Simulation summary

A neutral Mg vacancy in MgRh4Zn2In (P4/mmm) (32-atom cell, from the pure elements) was studied in r2SCAN+D3(BJ)-ATM, where its formation enthalpy equals 3.4 eV.

The (110) surface of TaNbMoMn (P4mm) (8.8 Å film) was studied in MS0 (remark: doubtful: it includes the strain energy of another functional's geometry), where its specific surface energy equals 2.8 J m-2.

Pd2Te3 (R-3m) was studied in DFT (PBEsol), where its volume equals 23 A^3/atom.

Ca2Al2SiGeO8F2 (C2) was studied in DFT (r2SCAN), where its E$_{form}$ equals -3.2 eV/atom.

Ca-site Ag (Ag$_{\mathrm{Ca}}$) (next to 5 Br and 1 Cl) in Ca$_2$Br$_3$Cl (Pm, no. 6) (1 out of 8) was studied in DFT (r2SCAN), where its total magnetic moment per cell equals 0.997 μB and its highest spin magnetic moment among all atomic sites equals 0.323 μB.

Within DFT (r2SCAN), BaMgZn$_2$Ga$_2$ (11$\bar{2}$0) (P$\bar{3}$m1, no. 164) (thickness t = 4.4 Å) is found to have a specific surface energy of 0.7 J m-2.

A neutral Ir monovacancy (V$_{\mathrm{Ir}}$) (site 1 of 3) in La$_2$Ir$_5$B$_4$ (Fmmm, no. 69) (33 atoms per supercell, pure elements as reference) was studied in hybrid DFT (HSE06) (remark: doubtful: it includes the strain energy of another functional's geometry), where its formation enthalpy equals 4.2 eV.

Within DFT (r2SCAN), half-Heusler HfRhAs (110) (F$\bar{4}$3m, no. 216) (thickness t = 6.4 Å) (remark: doubtful) is found to have a WF of 4.0 eV.

Al-site Pb (Pb$_{\mathrm{Al}}$) in SrAl$_2$P$_2$ (P6$_3$/mmc, no. 194) (1 out of 12) was studied in r2SCAN50 (remark: doubtful), where its theoretical maximum gap around the Fermi energy equals 0.852 eV, its total magnetic moment per cell equals 0.500 μB and its highest spin magnetic moment among all atomic sites equals 0.025 μB.

PdAu$_3$In$_3$Sn$_3$ (P3m1, no. 156) was studied in DFT (LDA) (remark: doubtful), where its electronic density of states near the Fermi level (within about 0.4 eV) equals 0.344 states/eV per atom.

lithium cyanide (010) (Pnma, no. 62) (thickness t = 9.1 Å) was studied in TASK, where its theoretical bandgap energy equals 7.2 eV.

A neutral Ni-on-Ru antisite in Ru2Ir9Ni (P4/mmm) (48-atom cell, from the pure elements) was studied in MS-PBEl (remark: doubtful: it includes the strain energy of another functional's geometry), where its formation enthalpy equals 0.6 eV.

Within BLYP, TiW$_2$Mn (F$\bar{4}$3m, no. 216) (remark: doubtful: it includes the strain energy of another functional's geometry) is found to have an E$_{form}$ of -0.1 eV/atom.

Ba$_2$Sr$_6$Au (111) (Fm$\bar{3}$m, no. 225) (thickness t = 14.1 Å) was studied in hybrid DFT (HSE06) (remark: doubtful), where its electronic density of states near the Fermi level (within about 0.2 eV) equals 1.055 states/eV per atom.

Within HSEsol, Ni$_2$MnFe (C2, no. 5) is found to have a theoretical bandgap energy of 0.0 eV.

Within DFT (r2SCAN), Cu-site Ti (Ti$_{\mathrm{Cu}}$) (site 2 of 2) in Cu$_2$ZnGeTe$_4$ (I$\bar{4}$, no. 82) (1 out of 8) is found to have a substitution energy of 0.0 eV.

Within DFT (r2SCAN), Nb-site Co (Co$_{\mathrm{Nb}}$) in NbAu$_2$ (P6/mmm, no. 191) (1 out of 9) is found to have a unit-cell edge length a of 4.655 Å, a unit-cell parameter c of 2.740 Å, an average bond length at the dopant site (14 nearest neighbors) of 2.979 Å and a change in average atomic volume of -0.363 %.

Within DD-RSH-CAM, O-site N (N$_{\mathrm{O}}$) (site 1 of 3) in lead metastannate (C2/c, no. 15) (1 out of 24) is found to have a theoretical gap between the highest occupied and lowest unoccupied levels of 2.384 eV, a total magnetic moment per cell of 1 μB and a highest spin magnetic moment among all atomic sites of 0.563 μB.

Na$_3$Tl$_2$Br$_5$ (100) (C2/m, no. 12) (thickness t = 18.9 Å) was studied in DFT (r2SCAN), where its specific surface energy equals 0.2 J m-2.

Pt$_5$Ni$_4$ (I4/mmm, no. 139) was studied in MEAM (force field), where its volume equals 13 A^3/atom.

Within r2SCAN+SOC, a neutral W monovacancy (V$_{\mathrm{W}}$) (next to 3 Nb and 5 W) in NbW$_2$ (P$\bar{3}$m1, no. 164) (periodic cell with 36 atoms) is found to have an electronic density of states near the Fermi level (within about 0.4 eV) of 0.569 states/eV per atom.

A film with its surfaces parallel to the (0001) planes of Fe$_2$Al (thickness ≈ 10 Å, indexed as {111} in the underlying cubic cell, Co substituted for the outermost Fe) was studied in DFT (PBEsol), where its WF equals 4.1 eV.

Fe$_7$Co (11$\bar{2}$0) (P$\bar{6}$m2, no. 187) (thickness t = 3.6 Å) was studied in SevenNet-l3i5 (machine-learned potential), where its specific surface energy equals 1.9 J m-2.

Li$_2$UN$_2$ (11$\bar{2}$0) (P$\bar{3}$m1, no. 164) (thickness t = 6.9 Å) was studied in PBEsol+D4, where its magnetization M equals 0.4 μB/atom.

Within hybrid DFT (HSE06), Er substituting for Hf in HfO2 (P42/nmc) (1 in 8) is found to have a theoretical maximum gap around the Fermi energy of 3.767 eV, a theoretical gap between the highest occupied and lowest unoccupied levels of 1.468 eV, a total magnetic moment per cell of 4 μB and a highest spin magnetic moment among all atomic sites of 3.507 μB. As measured, undoped HfO2 (phase not stated) has a band gap of 5.8 eV (approximate).

Within hybrid DFT (HSE06), Mn$_4$GeS$_8$ (001) (F$\bar{4}$3m, no. 216) (thickness t = 4.6 Å) (remark: doubtful: it includes the strain energy of another functional's geometry) is found to have a specific surface energy of 0.0 J m-2.

Within PET-MAD-S 1.6 (machine-learned potential), Ta$_5$Rh (010) (Cmmm, no. 65) (thickness t = 13.6 Å) is found to have a specific surface energy of 2.9 J m-2.

A neutral Ge monovacancy (V$_{\mathrm{Ge}}$) in Ag$_3$GeS$_4$ (Pmn2$_1$, no. 31) (periodic cell with 32 atoms) was studied in hybrid DFT (HSE06), where its electronic density of states near the Fermi level (within about 0.4 eV) equals 0.386 states/eV per atom.

Co$_5$Cu$_2$ (100) (Immm, no. 71) (thickness t = 3.7 Å) was studied in AM05, where its magnetization M equals 1.3 μB/atom.

Within r2SCAN+D3(BJ), a neutral Nb vacancy in NbSiSe (P4/nmm) (48-atom cell, from the pure elements) is found to have a formation enthalpy of 2.7 eV.

A neutral Al monovacancy (V$_{\mathrm{Al}}$) (site 1 of 2) in MnCo$_5$Al$_4$ (P4/mmm, no. 123) (periodic cell with 40 atoms) was studied in DFT (r2SCAN), where its electronic density of states near the Fermi level (within about 0.4 eV) equals 0.430 states/eV per atom, its spin polarisation near the Fermi level equals 2.03 %, its total magnetic moment per cell equals 21.8 μB and its highest spin magnetic moment among all atomic sites equals 3.441 μB.

A neutral P monovacancy (V$_{\mathrm{P}}$) (site 2 of 5) in SbP$_5$ (Cm, no. 8) (periodic cell with 60 atoms) was studied in HSE06+D3(BJ) (remark: doubtful), where its theoretical maximum gap around the Fermi energy equals 0.267 eV and its theoretical gap between the highest occupied and lowest unoccupied levels equals 0.000 eV.